Computed values

CH3C(O)CHC(CH2)O* → CH2C(O)CHC(CH2)O* + H* on the Ni/Si-terminated NiSi(010) surface (lattice parameters b < a < c) by RPBE//rev-vdW-DF2 (remark: not checked against measurements) => reaction energy for separately adsorbed reactants and products 0.19 eV